compound	space group	system	functional	remark	result
hexagonal InFeO3	-	at 3 GPa	HSE	not the ground state	calculated band gap 1.96 eV
RbKBr2	R-3m, rhombohedral	-	DFT-LDA	-	formation energy -1.99 eV per atom
ScZrN2	P4/mmm, tetragonal	-	HISS	-	average volume per atom 11.5 Å³ per atom
AgSc2AsSe2	I-4m2	+3% uniaxial strain along [100]	GGA-PBEsol	-	E_strained − E_unstrained 1.576 meV per atom; uniaxial stress (+ tensile, − compressive) 0.601 GPa
Ta2Pd	Fmmm, orthorhombic	-	PBEsol+DMFT	-	calculated band gap 0.00 eV
Tl2Te	C2/m	on the lattice of In2Te	GGA-PBEsol	-	frequency of the lowest Γ-point optical mode (negative values denote imaginary frequencies) 15.57 cm-1
Cu2Sc2STe3	C2, monoclinic	+1.5% biaxial strain in the (100) plane	r²SCAN	-	calculated band gap 0.00 eV
Ti3BC3	P4/mmm, tetragonal	-	BLYP	-	calculated band gap 0.00 eV
Cd2SeTe	I-42d, tetragonal	-	PBE0	-	calculated minimum direct energy gap 2.000 eV
D022 TiAl3	I4/mmm	-	EAM (force field)	doubtful: it relaxed to a cell whose proportions differ from the given one's by over 8%	frequency of the lowest Γ-point optical mode (negative values denote imaginary frequencies) 159.5 cm-1
Sr3Al2SnGe	Imm2	-	SevenNet-l3i5 (machine-learned potential)	-	compression modulus 34 GPa
Co4AlSi3	Im-3m, cubic	-	HSE	-	compression modulus 232 GPa
Sc2N	I41/amd	-	BEEF-vdW	-	formation energy -1.21 eV per atom
Ba3Mg2Zn	P4/mmm	-	PET-OMAD-S (machine-learned potential)	-	formation energy -0.06 eV per atom
BeZn3Te4	I-42m, tetragonal	-	r²SCAN	without LO-TO splitting	highest Γ-point phonon frequency 428 cm-1
ScAu2Sb	P4/mmm, tetragonal	-	HSE	-	calculated band gap 0.00 eV